DFT results

orthorhombic MoV2O8 [Cmm2], -2.25% strain along [010], no Poisson relaxation by DFT-PBEsol (remark: without LO-TO splitting) => highest Γ-point phonon frequency 983 cm^-1
orthorhombic Mo3Ge2Si4 [C222] by SevenNet-l3i5 (machine-learned potential) (remark: without LO-TO splitting) => highest Γ-point phonon frequency 357 cm^-1
tetragonal NiPd2Sc3 [P4/mmm] by HSE03 => mean density of states in a window of roughly ±0.2 eV centred on EF 0.525 states/eV per atom
trigonal Ga3In3P5As [P3m1] by DFT-HSE06 (remark: doubtful: it includes the strain energy of another functional's geometry) => formation enthalpy -0.37 eV atom⁻¹